DFT results

r2SCAN+rVV10 predicts that strontium-doped ZrO2 in the polar Pca2_1 phase, Sr on 6.25% of cation sites with compensating V_O on 3.12% of O sites (in-plane cell vectors of the polar phase's (001) plane scaled by +2% biaxial strain, own orientation of lowest energy, one special quasi-random Zr30Sr2O62 cell) has a mean Sr charge state from Bader partitioning, positive for electron loss of 1.60 e, a mean Zr charge state from Bader partitioning, positive for electron loss of 2.68 e and a mean O charge state from Bader partitioning, positive for electron loss of -1.35 e.
r2SCAN+rVV10 gives strontium-doped Hf0.5Zr0.5O2 in the polar Pca2_1 phase, Sr on 3.12% of cation sites with compensating V_O on 1.56% of O sites (in-plane cell vectors of the polar phase's (001) plane scaled by -2% biaxial strain, own orientation of lowest energy, one special quasi-random Zr16Hf15SrO63 cell) a mean Sr charge state from Bader partitioning, positive for electron loss of 1.59 e, a mean Hf charge state from Bader partitioning, positive for electron loss of 2.72 e, a mean Zr charge state from Bader partitioning, positive for electron loss of 2.68 e and a mean O charge state from Bader partitioning, positive for electron loss of -1.35 e.